Calculated properties

| formula | symmetry | method | formation energy [eV/atom] |
|---|---|---|---|
| monoclinic LiSrPuO$_{5}$ | C2/c | DFT-r2SCAN | -2.7 |
| cubic Zr$_{3}$NbN | Pm$\bar{3}$m | DFT-r2SCAN | -0.8 |
| trigonal TlSrMn$_{2}$Br$_{8}$ | P$\bar{3}$ | r²SCAN+U+rVV10 | -1.3 |
| monoclinic PbBiBS$_{4}$ | P2$_{1}$ | r²SCAN+rVV10 | -0.6 |